Computed values

r²SCAN run on tetragonal FeMnCr6 in P4/mmm, No. 123, Pt replacing Fe, substitution level 1/4 (remark: doubtful) finished: maximum local spin moment = 3.464 μB
sX-LDA run on SrO3 in Aea2 finished: calculated minimum direct band gap = 4.546 eV
PET-OMat-S (machine-learned potential) run on triclinic ordered Ga0.625Al0.375As in P1, No. 1, neutral Li interstitial, 32 atoms per supercell, pure elements as reference finished: formation enthalpy = -0.24 eV
r2SCAN+rVV10 run on tetragonal Cd2GeSe4 in I-42m, No. 121, (101) surface plane, 21.0 Å thick film (remark: doubtful: it includes the strain energy of another functional's geometry) finished: E_surf = 0.37 J m⁻²
optB88-vdW run on tetragonal InRh4TiMg2 in P4/mmm, No. 123, Sn replacing In, substitution level 1/4 (remark: doubtful: it includes the strain energy of another functional's geometry) finished: substitution energy E_sub = 0.43 eV
MS1 run on monoclinic PdLa4PSe2 in P2/m, No. 10 finished: density of states within about 0.4 eV of the Fermi energy = 0.685 states/eV per atom
LDA run on monoclinic ordered InGa0.5Al0.5Se3 in C2/c, No. 15, (110) surface plane, 8.7 Å thick film finished: E_vac − E_CBM = 4.76 eV
GGA-PBEsol run on tetragonal AgPd2Zr in P4/mmm, No. 123 finished: cell volume per atom = 16.7 Å^3/atom
HSE12s run on MoPt2Si2Ge, (010) film, about 9 Å thick (on the ordered crystal's own axes), with V for the outermost Si finished: density of states within about 0.2 eV of the Fermi energy = 0.471 states/eV per atom
r2SCAN+rVV10 run on tetragonal Zr2N in I4_1/amd, No. 141, (101) surface plane, 8.1 Å thick film finished: density of states within about 0.2 eV of the Fermi energy = 0.949 states/eV per atom
PET-OMat-S (machine-learned potential) run on Au6InSn3 in Cmc21, neutral Sn vacancy (5-fold site), 40-atom cell, from the pure elements finished: formation enthalpy = 0.94 eV
OFR2 run on trigonal NiBaO2 in P3_121, No. 152 finished: maximum local spin moment = 1.485 μB
GGA-PBEsol run on monoclinic CuScBaSe3 in P2_1/m, No. 11 finished: Debye temperature (elastic) = 267.8 K
PET-OMat-S (machine-learned potential) run on orthorhombic ordered Zr0.4Ti0.6N in Immm, No. 71 (remark: without LO-TO splitting) finished: highest optical phonon frequency at Γ = 559 1/cm
LAK run on monoclinic IrSiTe in P2_1/c, No. 14, (001) surface plane, 5.8 Å thick film (remark: doubtful) finished: vacuum work function = 4.70 eV
r2SCAN+D3(BJ) run on Ga8Se3S5 in P1, neutral Ga vacancy (site 2 of 8), 32-atom cell (remark: doubtful: the moment doesn't fit the electron count, so bands are partly filled on this k-mesh) finished: net spin magnetic moment per cell = 0.778 μB, maximum local spin moment = 0.202 μB
GGA-PBEsol run on tetragonal molybdic anhydride in P4/nmm, No. 129 finished: G_VRH = 76.72 GPa, isotropic Young's modulus in the Voigt–Reuss–Hill (VRH) scheme = 190.0 GPa, C11 = 291.9 GPa, C12 = 158.4 GPa, C13 = 63.96 GPa, C44 = 45.75 GPa
r²SCAN run on TaNb2VN4 in P-6m2, neutral Nb-on-V antisite, 32-atom cell finished: average displacement of first-nearest-neighbor atoms away from the defect site = 0.041 Å, maximum displacement of a host atom from its unrelaxed position = 0.044 Å
r²SCAN run on Hf5Te4 in I4/m, Cl substituting for Te, 1 in 12 finished: substitution energy E_sub = 0.55 eV
r²SCAN run on orthorhombic InAu3Y3Mg2 in Amm2, No. 38, (010) surface plane, 6.5 Å thick film finished: nearest-neighbor distance averaged over all atoms = 2.835 Å, vertical distance between the film's topmost and bottommost nuclei = 4.826 Å, closest atom–atom distance = 2.743 Å
r²SCAN run on monoclinic AgNi3Co4 in P2/m, No. 10, neutral Ag antisite on the Co site (next to 4 Ag, 6 Co and 2 Ni), 32-atom simulation cell finished: density of states within about 0.4 eV of the Fermi energy = 0.859 states/eV per atom, spin polarization ratio near the Fermi energy = -68.65 %, net spin magnetic moment per cell = 36.51 μB, maximum local spin moment = 2.039 μB
HSE run on rhombohedral ordered MgS0.5Te0.5 in R3m, No. 160, neutral S vacancy, 64 atoms per supercell, pure elements as reference (remark: doubtful: it includes the strain energy of another functional's geometry) finished: formation enthalpy = 4.50 eV
HSE run on hexagonal Ga2Cu4ZrSc in P-6m2, No. 187, (11-20) surface plane, 8.3 Å thick film finished: density of states within about 0.2 eV of the Fermi energy = 0.565 states/eV per atom
MACE-MPA-0 (machine-learned potential) run on monoclinic CuAu4Pd3 in C2/m, No. 12, neutral Cu vacancy, 32 atoms per supercell, pure elements as reference finished: formation enthalpy = 0.96 eV